First-principles data

Within r2SCAN, orthorhombic YBi2SbO7 in Amm2, #38 (spin polarization neglected) is found to have a calculated electronic band gap of 2.42 eV.